DFT results

Crystal & Symmetry & System & Theory & Result \\
\hline
SnGe3 & P63mc & neutral Ge vacancy (next to 1 Ge and 3 Sn), 32-atom cell & WC & D(E) averaged from about 0.4 eV below to about 0.4 eV above E_F 0.218 states/eV per atom \\
Pt-Hg-In compound PtHgIn & P3m1 & - & DFT (PBEsol) & D(E) averaged from about 0.4 eV below to about 0.4 eV above E_F 0.376 states/eV per atom \\
CdZnSeS & I212121 & - & DFT (PBEsol) & ΔH_f -0.65 eV/atom \\
rutile HfO₂ & - & (001) facet, 8.0-Å-thick slab & TPSS & IP 5.15 eV \\